Computed values

## Pt2GeSi (space group Pmma), -1% biaxial strain in the (001) plane
DFT-PBE results
remark: doubtful
density of states within about 0.2 eV of the Fermi level: 0.169 states/eV per atom